Simulation summary

one-shot HSE06 on r2SCAN+rVV10 orbitals and geometries predicts that a free-standing (011) film of 8 cation layers cut from polar orthorhombic (Pca21) Hf0.5Zr0.5O2 (polar axis c, Hf and Zr in alternate planes, with 1 × (O replaced by NH) on each face per 37 Å² cell) (remark: this method missed its lab check; it may have no barrier to the lower form; sensitive to the arrangement of H; only metastable; the k-mesh can miss a band edge) has a bulk-referenced IP on the positive side of the polarization of 6.34 eV and an ionization energy from the bulk VBM at the negative polar surface of 7.47 eV. one-shot HSE06 on r2SCAN+rVV10 orbitals and geometries gives a free-standing (201) film of 8 cation layers cut from antipolar orthorhombic (Pbca) HfO2 (indexed on a 10.0 × 5.2 × 5.0 Å cell, with 3 H2O taken up on each face per 74 Å² cell) (remark: not checked against measurements; sensitive to the arrangement of H; the k-mesh can miss a band edge) an IP (surface with the higher vacuum level) of 7.93 eV, an ionization energy (IE) on the side with the lower vacuum energy of 7.56 eV, an electron affinity referenced to the higher of the slab's two vacuum levels of 1.91 eV, an electron affinity (EA) on the lower-vacuum-level side of 1.54 eV and a calculated band gap Eg (counting any surface states) of 6.02 eV.